Compound & Symmetry & Method & Result & measured \\
\hline
vanadium pentoxide (V2O5) & Cc & r2SCAN & hole mass 31° off the c-axis 1.9 m_e; effective mass of holes in the b direction 2.8 m_e; hole effective mass mh* at 31° from the (100) normal 3.6 m_e & - \\
W2CrIr9 & P4/mmm & r2SCAN & net magnetization 0.22 μB per atom & - \\
La2AgGaS5 & Cmc21 & r2SCAN & average Ag Bader charge 0.44 e; average La Bader charge 1.93 e; average Ga Bader charge 1.30 e; average S Bader charge -1.12 e & - \\
Sc2BiO & P4/nmm & r2SCAN & O NQCC (absolute value) 1.15 MHz; highest O NQR frequency 0.344 MHz & - \\
Pd2AuAl2 & P4/mbm & r2SCAN & avg. Bader vol. (Pd) 20.9 Å^3; avg. Bader vol. (Au) 21.4 Å^3; avg. Bader vol. (Al) 6.3 Å^3 & - \\
6H-silicon carbide & P63mc & r2SCAN & effective mass of electrons in the (001) plane 0.36 m_e; effective electron mass in the c direction 2.0 m_e & electron mass = 0.42 m_e (6H, in the basal plane, geometric mean of the M-Gamma and M-K masses), electron mass = 2 m_e (6H, along c, 298 K) \\
BaRuAuP & P4/nmm & r2SCAN & heat of formation -0.90 eV per atom & - \\
FeNi2Pt9 & P4/mmm & r2SCAN & iron electric field gradient (Vzz) -0.36 ×10²¹ V/m²; asymmetry parameter η of the Fe EFG tensor 0.00; nickel electric field gradient (Vzz) -2.79 ×10²¹ V/m²; asymmetry parameter η of the Ni EFG tensor 0.00; Ni NQCC (absolute value) 10.9 MHz; highest Ni NQR frequency 5.46 MHz & - \\